DFT results

* CuAu-ordered AlGaAs2 in P-4m2: WC (remark: doubtful: it includes the strain energy of another functional's geometry) alloy formation enthalpy from the F-43m parent compounds AlAs and GaAs 4.230 meV atom⁻¹
* luzonite Al0.25Ga0.75As in P-43m: DFT (PBE) alloy formation enthalpy from the F-43m parent compounds AlAs and GaAs 2.802 meV atom⁻¹